Calculated properties

## tetragonal pentamolybdenum trisilicide (space group No. 140), monocrystalline, zero surface specularity, mean over crystallographic orientations
RPBE + a Boltzmann size-effect model results
remark: not checked against measurements; its bulk resistivity comes from a calculation that missed its lab check
resistivity of a 5 nm wide square wire at 295 K: 79.8 uOhm cm
resistivity of a 10 nm wide square wire at 295 K: 63.3 uOhm cm
resistivity of a 20 nm wide square wire at 295 K: 55.4 uOhm cm
resistivity of a 50 nm wide square wire at 295 K: 51.0 uOhm cm